Computed values

monoclinic zirconium(IV) oxide, Ga(Zr)–N(O), charge +1, spin 1/2, on the O site with 3 Zr at a mean 2.09 Å, about C1 symmetry, nucleus: O with 3 Zr at 2.11 to 2.22 Å, 2.73 Å from the atom with the most spin
functional: DD-PBE0 on HSE06 geometries
remark: this charge is never the stable one
isotropic ¹⁷O hyperfine coupling a: -5.34 MHz
axial ¹⁷O hyperfine coupling b (A∥ = a + 2b): -3.85 MHz
quadrupole coupling eQVzz/h of ¹⁷O: -0.43 MHz
net spin on the atom (in its Voronoi cell): 0.021 electrons